Computed values

At the HSE06 with spin-orbit coupling level, Tl<sub>5</sub>KO<sub>3</sub> (space group P31m) shows a theoretical E<sub>gap</sub> of 1.63 eV. According to first-order quasi-harmonic phonons in HSE06 (with r2SCAN's k-mesh correction), GaSiPN<sub>4</sub> (space group Cc) has a vibrationally corrected HSE06 volume V at T = 300 K of 10.90 Å3/atom, a coefficient of thermal expansion α<sub>a</sub> at 300 K calculated with the HSE06 hybrid functional of 2.0 ppm/°C, a b-axis CTE (HSE06, 300 K) of 1.2 ppm/°C, an axial TEC (1/c)(dc/dT) at 300 K from HSE06 of 1.5 ppm/°C, a HSE06 share of the thermal expansion from γ > 0 modes offset by γ < 0 modes at 300 K of 7 % and a maximum linear thermal expansion coefficient over all directions at 300 K (HSE06) of 2.0 ppm/°C. At the r2SCAN+rVV10 level, a Ga<sub>2</sub>GeTe(102) slab (space group I-42d) shows a surface energy γ of 0.76 J/m^2. At the r2SCANh level, Cs3Hf3Ge3TaO16 (space group R3m) (remark: without LO-TO splitting) shows a highest-frequency Γ mode without LO–TO splitting of 892 cm^-1. According to AMSET (on r2SCAN's bands), tetragonal silicon disulfide (space group I-42d) (wavelength: 248, thickness: 2000, diameter: 50, bias: 3, gap: HSE06, bands: semilocal, shift: 0.4) (remark: with an input set by hand) has an electron drift mobility in the photodiode of 95.7 cm² V⁻¹ s⁻¹ and a photodiode hole mobility μ<sub>h</sub> of 23.9 cm² V⁻¹ s⁻¹. At the r2SCAN, from the optical spectrum level, OsRuRe<sub>8</sub> (space group Amm2) (wavelength: 633, thickness: 10) shows a free-carrier plasma frequency ω<sub>p</sub> of 5.89 eV. According to r2SCAN+rVV10, ordered Mg<sub>0.75</sub>Cd<sub>0.25</sub>Po (space group P-43m) (temperature: 300) has a κ<sub>ph</sub> ∥ c (300 K, BTE, r2SCAN) of 3.43 W m-1 K-1. According to G0W0 from r2SCAN, Hf<sub>2</sub>CO (space group P4/mmm) has an excited-electron lifetime at 2 eV from one-shot GW of 6.6 fs, a hot-electron inelastic mean free path at 2 eV calculated with G0W0 of 4.6 nm, a hot-electron inelastic mean free path at 5 eV calculated with G0W0 of 0.8 nm, a hot-hole lifetime at 2 eV (G0W0) of 7.2 fs and a hole λ<sub>inel</sub> (2 eV, G₀W₀) of 5.1 nm. At the r²SCAN level, the (110) surface of ZnSb2 (space group C2/c) shows a surface energy γ of 0.45 J/m^2. At the r²SCAN level, ZrO<sub>4</sub>Se (space group Pnma) shows an electronic contribution to the dielectric constant of 3.76, a lowest zone-centre optical mode frequency of 37 cm^-1, a maximum zone-center phonon frequency with LO-TO splitting of 959 cm^-1, a total width of the hyperbolic bands of 675 cm^-1 and a lowest polar phonon frequency of 118 cm^-1. According to optB86b-vdW, Na<sub>8</sub>CsBr (space group R3m) has an enthalpy of formation of -0.28 eV per atom. At the r²SCAN level, Sn<sub>2</sub>ThO<sub>6</sub> (space group Pca2<sub>1</sub>) shows a theoretical lowest direct bandgap of 2.36 eV. According to r²SCAN, VNi<sub>2</sub>Cu<sub>3</sub>O<sub>6</sub> (space group C2/m) has an enthalpy of formation of -1.31 eV per atom. At the strained cells' levels (r2SCAN, without spin-orbit coupling) level, NbFeSb (space group F-43m) shows a deformation potential E<sub>def</sub> of the valence band of 1.4 eV. According to r2SCAN+rVV10, Be<sub>2</sub>PoTe (space group P3m1) has a density of 6.22 g/cm^3, an energy relative to competing phases of 13 meV per atom and an energy of cohesion of 3.46 eV per atom. At the HSE06 level, chalcopyrite In<sub>0.5</sub>Al<sub>0.5</sub>As (space group I-42d) shows a magnetic moment of 0.00 μ_B/atom.